We ran r²SCAN on MoVN2 [P63/mmc] and found that its density of states within about 0.2 eV of the Fermi level is 0.274 states/eV per atom.

When MoTa3 [P4/mmm] is calculated with PBE, the density of states within about 0.2 eV of the Fermi level is 1.091 states/eV per atom.

When BaCaVO4 [I4mm] (+1.5% biaxial strain in the (100) plane) is calculated with PBE (remark: doubtful: the k-mesh, or the interpolation on it, may be too coarse), the density of states within about 0.2 eV of the Fermi level is 0.383 states/eV per atom.

When MoWP3Sb [Cm] (using the WMoP3As cell parameters) is calculated with BLYP, the density of states within about 0.2 eV of the Fermi level is 0.197 states/eV per atom.

When SnSi2 [Fm-3m] is calculated with MS2, the density of states within about 0.2 eV of the Fermi level is 0.562 states/eV per atom and the mean Fermi velocity is 11.59 10⁵ m/s.

When Ni3PtGeSi3 [Pm] (uniaxial strain ∥ [001]: -3%) is calculated with r²SCAN, the density of states within about 0.2 eV of the Fermi level is 0.267 states/eV per atom, the energy relative to the unstrained cell is 6.089 meV/atom and the uniaxial stress, positive in tension is -4.928 GPa.

We ran LDA (VWN) on ZnCu6Ge [P-6m2] (+1.6% biaxial strain parallel to (0001)) and found that its density of states within about 0.2 eV of the Fermi level is 0.322 states/eV per atom.

We ran LAK on IrTi2HfSi4 [Pm] ((001) plane strained biaxially by +3%, remaining dimensions unchanged) and found that its density of states within about 0.2 eV of the Fermi level is 0.466 states/eV per atom.

When HfWS3Te [P3m1] is calculated with r2SCAN+D3(BJ), the density of states within about 0.2 eV of the Fermi level is 0.402 states/eV per atom.

When YMoSi [P4/nmm] (on the lattice of YMnSi) is calculated with PBE, the density of states within about 0.2 eV of the Fermi level is 0.889 states/eV per atom.

We ran PBE on MoPt2-type Pt2V [Immm] (+1.2% biaxial strain parallel to (100)) and found that its density of states within about 0.2 eV of the Fermi level is 0.716 states/eV per atom, its mean Fermi velocity is 4.547 10⁵ m/s, its energy relative to the unstrained cell is 6.373 meV/atom and its mean in-plane stress, positive in tension is 5.716 GPa.

When Bi2La [Cmmm] is calculated with MS2, the density of states within about 0.2 eV of the Fermi level is 0.514 states/eV per atom.

We ran rev-vdW-DF2 on GeZn3O4 [P4/mmm] and found that its density of states within about 0.2 eV of the Fermi level is 0.063 states/eV per atom.

When Ti3CN2 [P-3m1] is calculated with PBE (remark: doubtful: the k-mesh, or the interpolation on it, may be too coarse), the density of states within about 0.2 eV of the Fermi level is 0.393 states/eV per atom.

When Nb2CaBaO6 [Fm-3m] is calculated with vdW-DF-cx, the density of states within about 0.2 eV of the Fermi level is 0.252 states/eV per atom, the shear modulus (Hill average) is 91.01 GPa, the Young's modulus (Hill average) is 235.1 GPa, the elastic constant C11 is 373.7 GPa, the elastic constant C12 is 94.80 GPa and the elastic constant C44 is 67.95 GPa.

We ran PBE on V2YLaO6 [P4/mmm] (remark: not the ground state) and found that its density of states within about 0.2 eV of the Fermi level is 0.668 states/eV per atom and its spin polarisation near the Fermi level is 52.42 %.

When Pb3NiP4 [I-42m] ((100) plane strained biaxially by +2%, remaining dimensions unchanged) is calculated with PBE, the density of states within about 0.2 eV of the Fermi level is 0.327 states/eV per atom, the energy relative to the unstrained cell is 7.301 meV/atom and the mean in-plane stress, positive in tension is 2.104 GPa.

When rock-salt GeC [Fm-3m] is calculated with LDA, the density of states within about 0.2 eV of the Fermi level is 0.423 states/eV per atom and the mean Fermi velocity is 6.923 10⁵ m/s.

When C15 Bi2K is calculated with WC (remark: doubtful), the density of states within about 0.2 eV of the Fermi level is 0.626 states/eV per atom.

We ran LDA (VWN) on YHfN2 [P4/mmm] (on the lattice of LaHfN2) and found that its density of states within about 0.2 eV of the Fermi level is 0.240 states/eV per atom and its mean Fermi velocity is 8.350 10⁵ m/s.

When GeSi2C2Sn [Imm2] (uniaxial strain ∥ [010]: +1%) is calculated with optB88-vdW, the density of states within about 0.2 eV of the Fermi level is 0.265 states/eV per atom.

We ran PBE on TaNbSi2 [Pmm2] (uniaxial strain ∥ [001]: -3%) and found that its density of states within about 0.2 eV of the Fermi level is 0.398 states/eV per atom, its mean Fermi velocity is 6.761 10⁵ m/s, its energy relative to the unstrained cell is 7.542 meV/atom and its uniaxial stress, positive in tension is -4.937 GPa.

When Mo2Ta3C5 [Immm] is calculated with r2SCAN+SOC, the density of states within about 0.2 eV of the Fermi level is 0.439 states/eV per atom.

We ran PBEsol on CuRuCoNi [F-43m] and found that its density of states within about 0.2 eV of the Fermi level is 1.424 states/eV per atom, its mean Fermi velocity is 1.406 10⁵ m/s and its largest spin moment on one atom is 1.854 μB.

We ran SCAN on NbSiO4 [Cmmm] (at 6 GPa) and found that its density of states within about 0.2 eV of the Fermi level is 0.187 states/eV per atom.

We ran PBEsol on Mg2YCAs [P4mm] (remark: doubtful: it relaxed to a cell whose proportions differ from the given one's by over 8%) and found that its density of states within about 0.2 eV of the Fermi level is 0.104 states/eV per atom, its shear modulus (Hill average) is 59.26 GPa, its Young's modulus (Hill average) is 142.3 GPa, its elastic constant C11 is 187.2 GPa, its elastic constant C12 is 42.24 GPa and its elastic constant C13 is 49.35 GPa.

When a two-dimensional (2D) nanosheet of CrSe2 (using the VSe2 cell parameters) is calculated with PBE, the density of states within about 0.2 eV of the Fermi level is 0.867 states/eV per atom, the spin polarisation near the Fermi level is 86.07 % and the largest spin moment on one atom is 2.499 μB.

When Ni4Pt2Fe [R-3m] is calculated with LDA, the density of states within about 0.2 eV of the Fermi level is 1.477 states/eV per atom, the spin polarisation near the Fermi level is -69.74 % and the largest spin moment on one atom is 2.800 μB.

We ran PBE on Mn [Im-3m] and found that its density of states within about 0.2 eV of the Fermi level is 2.182 states/eV per atom and its mean Fermi velocity is 3.164 10⁵ m/s.

When rock-salt InN [Fm-3m] is calculated with PBEsol (remark: doubtful), the density of states within about 0.2 eV of the Fermi level is 0.017 states/eV per atom.

We ran PBEsol on NiLa2SiO6 [P4/mmm] (at a pressure of 3 GPa) (remark: not the ground state) and found that its density of states within about 0.2 eV of the Fermi level is 0.154 states/eV per atom, its spin polarisation near the Fermi level is -57.95 % and its largest spin moment on one atom is 0.410 μB.

We ran PBEsol on Sn3CdTe4 [P-43m] (using the CdZn3Te4 cell parameters) and found that its density of states within about 0.2 eV of the Fermi level is 0.447 states/eV per atom.